A (001) slab of Sn2Se3 (Pnma) (14.3 Å thick layer) was studied in MS1, where its electron affinity equals 4.58 eV. Within HSEsol, a (001) slab of RhAsTe (P2_13) (12.3 Å thick layer) is found to have an electron affinity of 4.64 eV. Within r2SCAN meta-GGA, a (100) slab of beta-PbO2 (10.0 Å thick layer) is found to have an electron affinity of 7.33 eV. The (010) surface of Ga3Al2PAs4 (Cm) (8.0 Å film) was studied in DFT-LDA, where its electron affinity equals 4.33 eV. Within SCAN+rVV10, a freestanding sheet of ScGeBiTe4 (remark: doubtful) is found to have an electron affinity of 5.12 eV. Within rev-vdW-DF2, a freestanding sheet of SnTeS4 is found to have an electron affinity of 5.36 eV. A (11-20) slab of CsZnAs (P-6m2) (8.4 Å thick layer) was studied in r²SCAN+SOC, where its electron affinity equals 1.83 eV. Within WC, a (110) slab of AlVO4 (Cmcm) (13.6 Å thick layer) is found to have an electron affinity of 6.41 eV. Within rev-vdW-DF2, a sheet of Hf2ZrTiS8 (Pm) (1 layer) is found to have an electron affinity of 5.75 eV. A (010) slab of ordered Ga1.5Al0.5Se0.5Te2.5 (Cm) (8.3 Å thick layer) was studied in r2SCAN meta-GGA, where its electron affinity equals 3.94 eV. Within HSE06 hybrid DFT, a freestanding sheet of N2S3Cl2 (remark: doubtful) is found to have an electron affinity of 3.95 eV. Within rev-vdW-DF2, a (010) slab of ordered Cd0.5Hg0.5Se (Cm) (10.8 Å thick layer) is found to have an electron affinity of 4.72 eV. Within r²SCAN+D3(BJ), a freestanding sheet of Nb3TeCl7 (P-3m1) (2-layer stack) is found to have an electron affinity of 4.45 eV. Within rMS-RPBEl, a (010) slab of Ga3Al2NP4 (Cm) (5.6 Å thick layer) is found to have an electron affinity of 4.59 eV. A (110) slab of SrHN (Cmcm) (12.0 Å thick layer) was studied in TM, where its electron affinity equals 1.79 eV. Within HSE06 hybrid DFT, a (001) slab of ordered Sn0.5Ge0.5O2 (Pmmm) (9.8 Å thick layer) is found to have an electron affinity of 5.21 eV. Within DFT (PBEsol), a (11-20) slab of PdPbF6 (R-3m) (3.7 Å thick layer) is found to have an electron affinity of 6.55 eV. A (11-20) slab of CsScMnBr6 (P312) (6.8 Å thick layer) was studied in HISS, where its electron affinity equals 3.01 eV. The (010) surface of Mg5SSe4 (Immm) (5.4 Å film) was studied in vdW-DF, where its electron affinity equals 2.81 eV. A (101) slab of SrGaAlSe4 (P4/nbm) (7.2 Å thick layer) was studied in DFT (PBEsol), where its electron affinity equals 3.73 eV. The (11-20) surface of MgBeZnTe3 (P3m1) (6.4 Å film) was studied in MS0, where its electron affinity equals 3.50 eV. A (100) slab of KLi2As (Pmmn) (8.9 Å thick layer) was studied in PBEsol+D3(BJ), where its electron affinity equals 2.73 eV. A (11-20) slab of ordered K0.5Na0.5HgBr3 (R-3) (14.2 Å thick layer) was studied in DFT-LDA, where its electron affinity equals 4.48 eV. A freestanding sheet of GaTeSiAs (P3m1) (1-layer) was studied in HSE06+D3 (remark: doubtful), where its electron affinity equals 3.88 eV. The (010) surface of Sc3InN4 (Pmmn) (11.3 Å film) was studied in r²SCAN+D3(BJ)-ATM+SOC, where its electron affinity equals 2.90 eV. A freestanding sheet of Mg2MnCl6 (C2/m) (1-layer) was studied in rVV10, where its electron affinity equals 4.65 eV. A neutral Bi monovacancy in a sheet of ZnBi2F12 (30 atoms per supercell) was studied in r2SCAN meta-GGA, where its electron affinity equals 9.56 eV. Within r2SCAN meta-GGA, the (010) surface of Mg2Cd3S2Se3 (Cm) (4.2 Å film) is found to have an electron affinity of 3.45 eV. Within DFT (PBEsol), a neutral S-on-Te antisite (next to 2 Mo and 1 W) in a sheet of WMoS2Te2 (36-atom cell) (remark: doubtful) is found to have an electron affinity of 3.34 eV. A (110) slab of YLuS3 (Cmcm) (14.3 Å thick layer) was studied in DFT (PBEsol), where its electron affinity equals 4.68 eV. A (11-20) slab of In5N3As2 (R-3m) (5.2 Å thick layer) was studied in HSE12s (remark: doubtful: this k-mesh is coarse for a metal), where its electron affinity equals 3.83 eV. Within DFT (PBEsol), a (11-20) slab of ordered Sc0.5Al0.5N (P3m1) (8.3 Å thick layer) is found to have an electron affinity of 2.17 eV.